Calculated properties

At the r²SCAN+rVV10 level, the band of the Hf-S stretch of SH bonded to Hf (mixed with the torsion of SH bonded to Hf; one mode per cell) at the reacting site after the step O-HfI3* + H2S → O-HfI2(SH)* + HI (earlier: HfI4 binds at O-H and loses I as HI) on hydroxylated (101) face of α-cristobalite SiO2 with 4.9 OH nm⁻² present as single silanols (1.6 nm² cell) (remark: the product may have lower forms) shows a d_avg of the bonds involved in the stretching mode of 2.467 angstrom and a Cartesian interatomic force constant along the bond of 9.9 eV/Å².